Simulation summary

We ran HSE06-D3(BJ)//r2SCAN+rVV10 with a ωB97M-V cluster correction on the etch step (*O)3Si(OH) + HF(g) → (*O)3SiF + H2O(g) (HF replacing OH) on amorphous SiO2 surface with 1.4 free OH/nm² (four-coordinate Si site, Si-O = 1.62/1.64/1.64/1.66 Å in the initial state, 1.62 Å bond dissociates, 1.45 nm² periodic cell) (remark: r2SCAN+rVV10 missed its lab check on barriers; one patch of a glass that a learned potential made; one site of one small amorphous model; other bonds change too; the surface is metastable, as it has a lower form) and found that its reaction barrier measured from the adsorbed initial state is 1.06 eV, its transition-state energy minus the sum of the isolated reactant energies is 0.70 eV and its reverse barrier height measured from the adsorbed product state is 1.42 eV.
When the reaction SiHCl3(g) → SiHCl2* + Cl* (dissociative adsorption; SiHCl2 goes to the Ge atom and Cl to the Si atom) at the two atoms of one dimer (bare Si and bare Ge) on otherwise H-terminated Si0.5Ge0.5(001)-(2×1), coherently strained to Si (−2.0% strain) (periodic surface cell, 2.36 nm²) is calculated with HSE06-D3(BJ)//r2SCAN+rVV10 (remark: r2SCAN+rVV10 missed its lab check on barriers; a barrierless path may exist; one random arrangement of the alloy), the activation energy with respect to the adsorbed reactant is 0.33 eV, the ΔE‡ measured from the infinitely separated reactants is -0.30 eV, the energy barrier of the reverse step is 2.07 eV and the Ea,overall (largest energy increase from any state to a later one) is 0.33 eV.
We ran RPBE//r2SCAN+rVV10 on the reaction SiH2Cl2(g) → SiH2Cl* + Cl* (dissociative adsorption) at neighbouring atoms of two dimers in one row (bare Si and bare Si) on 2×1-reconstructed Si(001), otherwise H-terminated (periodic surface cell, 2.36 nm²) (remark: r2SCAN+rVV10 missed its lab check on barriers) and found that its activation energy with respect to the adsorbed reactant is 0.25 eV, its ΔE‡ measured from the infinitely separated reactants is 0.50 eV, its energy barrier of the reverse step is 2.31 eV and its Ea,overall (largest energy increase from any state to a later one) is 0.50 eV.